Calculated properties

crystal	space group	system	functional	result
SrLaPd2	No. 123	-	WC	formation energy -0.70 eV/atom
ordered Fe3Sn0.5Ge0.5	No. 123	cell parameters taken from Fe6AlGe	LDA (VWN)	density of states within about 0.2 eV of the Fermi level 0.931 states/eV per atom; spin polarisation near the Fermi level -72.89 %; largest spin moment on one atom 2.134 μB
HfAu2Zn	No. 225	-	MACE-MPA-0 (machine-learned potential)	formation energy -0.43 eV/atom
CuHg2GaSe3S	P1	-	GGA-PBEsol	volume 24.0 Å³/atom